Calculations on MgZn2-type Re$_{2}$Er with DFT (r2SCAN) yield a bulk modulus of 222 GPa.